Calculated properties

Crystal & Symmetry & Case & Method & Remark & Result & measured \\
\hline
W5Mo7 & P2/m, #10 & - & LDA & - & reflectivity at 589 nm 59.80 %; extinction coefficient k at 589 nm 3.844; index of refraction at 193 nm 0.860; extinction coefficient k at 193 nm 3.226 & - \\
InBi & P4/nmm, #129 & under biaxial strain of +0.8% in the (110) plane & LDA & - & strain energy E_s 0.846 meV/atom; average in-plane stress (σ_xx + σ_yy)/2 (tensile > 0) 0.534 GPa & - \\
Si7Ge2Sn5 & R3m, #160 & pressure: 1 GPa & GFN1-xTB (tight binding) & - & volume per atom 25.6 Å^3/atom & - \\
rock salt CdO & - & - & GGA-PBEsol & - & compression modulus 146 GPa & bulk modulus 140 GPa \\
Rb2AgCrI6 & P-3m1 & spins alternating (10-10) planes & HSE06 & - & theoretical E_gap 1.68 eV & - \\
HfS & P63/mmc & - & HSE06 & - & theoretical E_gap 0.00 eV & - \\
IrNi5 & C2/m, #12 & uniaxially strained by -1.6% along [001] & GGA-PBEsol & - & net magnetization 0.48 Bohr magnetons per atom & - \\
Cs2VI5Br & I4mm, #107 & - & LDA & - & net magnetization 0.11 Bohr magnetons per atom & - \\
Ca3V2O7 & I4/mmm, #139 & lattice parameters set to Sr3V2O7 values & SOGGA11 & - & density of states N(E) averaged over approximately E_F ± 0.4 eV 0.365 states/eV per atom; degree of spin polarisation around E_F 4.13 %; maximum local spin moment 0.085 μB & - \\
6H-SiC & P63mc & +1.8% shear strain between [11-20] and [1-100] & GFN1-xTB (tight binding) & doubtful & electron effective mass m* 0.61 m₀ & unstrained SiC (6H, P63mc): electron mass 0.69 m_e \\
Ag3InP2O8 & C2/m, #12 & under biaxial strain of -1.5% in the (001) plane & GGA-PBEsol & - & strain energy E_s 1.845 meV/atom; average in-plane stress (σ_xx + σ_yy)/2 (tensile > 0) -1.470 GPa & - \\
Cd2Zn5S7 & R3m, #160 & - & r²SCAN & - & electron effective mass m* 0.19 m₀ & - \\
Fe2Mn & P-3m1, #164 & - & MEAM (force field) & - & volume per atom 11.9 Å^3/atom & - \\
In2NbVO8 & P2, #3 & - & CHGNet 0.3.0 (machine-learned potential) & - & volume per atom 12.1 Å^3/atom & - \\
La4PdO7 & C2/m & - & SevenNet-0 (machine-learned potential) & - & ΔE_f -3.00 eV atom⁻¹ & - \\
InGaAl3Sb5 & R3m, #160 & under biaxial strain of -3% in the (0001) plane & HSE06 & - & length of lattice vector a 4.282 angstrom; lattice constant c 54.89 angstrom; density 4.997 g cm⁻³; ⟨d_NN⟩ 2.649 angstrom; d_min(In–first shell) 2.728 angstrom; longest In–neighbour distance in the first coordination sphere 2.810 angstrom & - \\